Calculated properties

r2SCAN+rVV10 gives one N2 molecule in WO3 in the amorphous state (saddle point at a single cell's diffusion bottleneck, whose center is 3.27 Å from the closest atom of the guest-free glass, closest contact d(N–O) = 3.15 Å) (remark: a learned potential made the glass; its cells are open ones, with large voids; the gas only turns or shifts at the saddle; a lower path may be missing; the top is approximate, as no saddle converged) a net AIM charge on the molecule of 0.00 e, a molecular bond distance d_mol of 1.112 Å, a largest atomic displacement u_max (glass atoms only) of 0.02 Å and a glass strain energy of 0.00 eV. r2SCAN+rVV10 predicts that aniline adsorbed on bare α-Al2O3(1-102) (molecular adsorbate, areal density 0.82 nm⁻²) has a closest bonding distance of adsorbate N to surface Al of 2.06 Å, a length of the shortest N-H···O H-bond, measured from the adsorbate H atom to the acceptor of 1.95 Å, a largest change in C-N bond length on adsorption of 0.047 Å and a largest change in N-H bond length on adsorption of 0.026 Å. PBEsol on r2SCAN geometries predicts that Au diffusion by exchange with a vacancy in ScAl (Pm-3m) (Sc-substitutional, in a pair with V_Sc, rich limits at Δμi = 0 or zero vacancy formation energy, whichever is reached first, without other compounds) (remark: the same calculation in r2SCAN missed its lab check; the whole cell distorts, so it may depend on the cell's size; an upper bound; diffusion in real samples may be far faster) has a Sc-rich activation energy for diffusion via equilibrium vacancies of 2.44 eV and an Al-rich activation energy for diffusion via equilibrium vacancies of 1.50 eV. LAK + Landauer transport gives Ta at the Σ5 (310)[001] symmetric tilt boundary in body-centred cubic W (substitutional at W site, 1.26 solute atoms/nm²) (remark: the same calculation in r2SCAN missed its lab check on pure metals' clean boundaries; may not be converged) a ΔγGB (specific resistance change from the clean GB) of 0.090 fΩ m², a RA of 1.37 fΩ m², an average electron reflection coefficient of 51.3 % and a G/A (Landauer) of 0.3730 ×10¹⁵ S/m². PBEsol predicts that erbium-doped ZrO2 in the polar Pca2_1 phase, Er on 6.25% of cation sites with compensating V_O on 1.56% of O sites (epitaxially strained to the (111) plane of the polar phase at +2% biaxial strain, in its own lowest-energy orientation, single Zr30Er2O63 SQS) (remark: not checked against measurements) has a shortest axis of the pseudocubic unit cell of 5.106 Å, an intermediate pseudocubic lattice constant of 5.130 Å and a pseudocubic long-axis length of 5.302 Å. r²SCAN predicts that an O atom (bonded to 1 Ga and 2 Zn; 3.36 Å from the defect) at interstitial H (charge -1; as H on metal; nearest metals Zn at 1.7 Å, Ga at 1.7 Å, Zn at 2.7 Å, Zn at 3.0 Å and Zn at 3.1 Å) in a-GaZnO (Ga:Zn = 1:2) (remark: such values missed their lab check; a learned potential made the glass; usually not the lowest form at this charge) has an electric quadrupole coupling constant C_Q of the O-17 nucleus of 5.36 MHz and an EFG asymmetry parameter η of 0.27. r²SCAN gives europium-doped tetragonal ZrO2 (space group P42/nmc) with Eu on 12.5% of its cation sites and compensating vacancies on 3.12% of its O sites (zero stress, one Zr28Eu4O62 special quasirandom structure (SQS)) (remark: the same calculation in r2SCAN+rVV10 missed its lab check; the tetragonal cell is distorted, and is tetragonal only on average; the cell is held, and may deform if free) a direction-averaged clamped-strain static permittivity of 37.7, a smallest eigenvalue of the static εr tensor at zero strain change of 30.3, an ε2^S (static, ε1^S ≤ ε2^S ≤ ε3^S, principal values) of 35.2 and a largest eigenvalue of the static dielectric tensor at fixed strain of 47.7. RPBE//rev-vdW-DF2 predicts that the deposition of MoSi2(s) from Mo(PF3)6(g) and 2 SiH4(g), releasing 6 PF3(g) and 4 H2(g) (remark: this method missed its lab check, putting depositions too far uphill) has a reaction free energy at 200 °C with each gas at 1 bar of -4.99 eV, a reaction free energy at 300 °C with each gas at 1 bar of -6.01 eV and a reaction free energy at 400 °C with each gas at 1 bar of -7.03 eV. r²SCAN predicts that an extra W atom in organosilicate glass (SiCOH) with CH2 as a quarter of its bridges (charge +2, mean over cells' lowest sites) (remark: this method missed its lab check; the glass is a bond-switching model) has a first-neighbour distance of the W atom of 1.83 Å. r²SCAN predicts that a Ga atom (bonded to 6 O; 3.56 Å from the defect) at interstitial H (charge -1; as H on metal; nearest metals Zn at 1.7 Å, Ga at 1.7 Å, Zn at 2.5 Å, Ga at 2.9 Å and Ga at 3.1 Å) in a-GaZnO (Ga:Zn = 5:1) (remark: not checked against measurements; a learned potential made the glass; usually not the lowest form at this charge; without the cell's charged background, about 0.2 eV higher per unit of positive charge; with the core hole its sign may differ) has an initial-state Ga 1s core-level binding energy shift relative to the Ga average in the defect-free film of -0.62 eV and a defect-induced initial-state shift in the Ga 1s binding energy of the same atom of -0.31 eV. G0W0@ωB97X-D3(BJ)//ωB97X-D3(BJ) predicts that gaseous MnCl(CO)3 (name: tricarbonylchloromanganese) (remark: not checked against measurements) has a binding energy of occupied level 7, counted from the highest, with levels of like energy grouped of 16.8 eV, a binding energy of occupied level 8, counted from the highest, with levels of like energy grouped of 17.3 eV, a binding energy of occupied level 9, counted from the highest, with levels of like energy grouped of 19.4 eV, a binding energy of occupied level 10, counted from the highest, with levels of like energy grouped of 20.1 eV, a binding energy of occupied level 11, counted from the highest, with levels of like energy grouped of 24.2 eV and a binding energy of occupied level 12, counted from the highest, with levels of like energy grouped of 35.4 eV. PBEsol ΔSCF on r2SCAN+rVV10 geometries predicts that an N atom (in C10H31N5Ta, which has no bond to the surface; bonded to H, 2 C and Ta) of reacted Ta(NMe2)5 (turned into C10H31N5Ta (with H from the slab, with no bond to the surface)) on 1 ML H(fcc)/Ru(0001) (at a coverage of 0.99/nm²) (remark: not checked against measurements; other products may be lower; the hole is probably overscreened in this small cell; a charge-transfer final state, so the main line may lie higher) has a core-level N 1s binding-energy shift (relative to N bonded to 2 C and Ta in gaseous Ta(NMe2)5, a mean over 5 such atoms, after adding the adsorbate-free surface's work function) of 2.71 eV.